{"formula": "(010)-oriented MgVO3 surface", "sg": "Cmcm, no. 63", "case": "20.3-Å-thick slab", "xc": "DFT-PBEsol", "electron affinity (EA) [eV]": 3.8}
{"formula": "Mg2CdSn3O6", "sg": "Cm, no. 8", "case": "neutral magnesium vacancy (site 2 of 2), 48-atom cell, chemical potentials of the pure elements", "xc": "rev-vdW-DF2", "remark": "doubtful: it includes the strain energy of another functional's geometry", "E_f [eV]": 6.9}
{"formula": "Ru3RhAl4", "sg": "I4/mmm", "xc": "hybrid DFT (HSE06)", "calculated band gap E_g [eV]": 0.0}
{"formula": "CaZrO3 (calcium zirconate)", "sg": "R-3, no. 148", "xc": "DFT (r2SCAN)", "remark": "doubtful", "average electron effective mass [mₑ]": 1.94}
{"formula": "(010)-oriented Ta3W2C5 surface", "sg": "Immm, no. 71", "case": "8.8-Å-thick slab", "xc": "r2SCAN+D3(BJ)", "WF [eV]": 3.9}
{"formula": "RhTeBr", "case": "neutral Rh vacancy in a sheet, 36-atom cell", "xc": "hybrid DFT (HSE06)", "calculated largest energy gap near the Fermi level [eV]": 0.579, "calculated gap between the highest occupied and lowest unoccupied levels [eV]": 0.000}
{"formula": "TiMoSiC3", "sg": "P3m1", "xc": "hybrid DFT (HSE06)", "electronic DOS in a window of about ±0.4 eV centered on the Fermi energy [states/eV per atom]": 0.169}
{"formula": "Pt2B", "sg": "Fddd", "case": "neutral Pt vacancy, 24-atom cell, B-rich", "xc": "DFT-PBEsol", "E_f [eV]": 1.3}